First-principles data

Substitutional Al on the Si site (next to 6 Pd and 3 Zr) in PdZrSi (P31m) (1 out of 9) was studied in MS-PBEl (remark: doubtful: it includes the strain energy of another functional's geometry), where its substitution energy E_sub equals 0.35 eV.
Cd3HgBeSTe4 (Pm) was studied in HSE06 hybrid DFT, where its directionally averaged hole effective mass (harmonic mean) equals 0.248 m_0 and its mixing enthalpy with respect to R3m Cd4BeSTe4 and R3m Hg4BeSTe4 equals -4.289 meV atom⁻¹.
PdBa2Te (Imma) was studied in PET-OMAD-S+D3(BJ) (machine-learned potential), where its Θ_D (elastic) equals 160.6 K.
Within DFT (PBEsol), neutral antisite Ga on the Ge sublattice (site 5 of 5) in GaTi4Ge7 (C2) (48 atoms/cell) is found to have a density of states within about 0.4 eV of the Fermi energy of 0.306 states/eV per atom.
Within HSE06 hybrid DFT, the (11-20) surface of CaLa2ZrO6 (R-3) (6.0 Å film) is found to have an electron affinity χ of 1.51 eV.
TaZr2S6 (C2/m) was studied in HSE06+D3(BJ), where its calculated VBM–CBM gap equals 0.00 eV.
The (100) surface of Ru2PtAl3 (Cmmm) (8.4 Å film) was studied in optPBE-vdW, where its work function equals 4.99 eV.
Substitutional I on the S site (site 6 of 7) in WTa3S7Se (Cm) (1 out of 21) was studied in HSE06 hybrid DFT, where its density of states within about 0.4 eV of the Fermi energy equals 0.406 states/eV per atom.
the Sc3AsSe2 (010) surface (C2/m) (d_slab = 11.5 Å) was studied in DFT (PBEsol), where its density of states within about 0.2 eV of the Fermi energy equals 0.631 states/eV per atom.
Within PBEsol+DMFT, a neutral vacant O site (site 4 of 4) in Ti2NbSr3O9 (Cmmm) (30 atoms/cell) is found to have a largest persistent d-electron local moment in the paramagnet of 0.495 μB and a largest instantaneous d-shell magnetic moment of 1.555 μB.
Within DFT-LDA, a two-dimensional structure of MoZrTe4 (Cm) (number of layers: 1) (remark: doubtful: the average over energy may be far from the value at the Fermi level itself, and can even change the other way) is found to have a density of states within about 0.2 eV of the Fermi energy of 0.797 states/eV per atom.
Within DFT (PBEsol), neutral antisite Ta on the Ru sublattice in Fe3RuTa2 (P6_3/mmc) (relative to the pure elements, supercell of 36 atoms) is found to have a formation energy of 0.67 eV.